Calculated properties

Mg2Hg2SSe3 (space group P3m1) by r²SCAN -> atomic volume 27.0 Å^3/atom
In₅Te₆ (space group C2/m) by r²SCAN -> atomic volume 31.1 Å^3/atom
InGa7Te2Se6 (space group P3m1) by HSE06+D3 -> lattice parameter a 3.868 Å, unit-cell parameter c 33.54 Å, mass density 5.091 g/cc, average nearest-neighbor distance ⟨dNN⟩ 2.507 Å, minimum distance from Ga to its nearest neighbors 2.444 Å, longest Ga–neighbour distance in the first coordination sphere 2.611 Å
MgLiBN₂ (space group I4̄m2) by AM05+U -> elastic stiffness c13 63.86 GPa, elastic stiffness c33 165.0 GPa, elastic stiffness c44 11.09 GPa, Hill-averaged Poisson ratio 0.361, vL (polycrystal) 7.960 km s⁻¹, speed of sound (shear waves, polycrystal) 3.708 km s⁻¹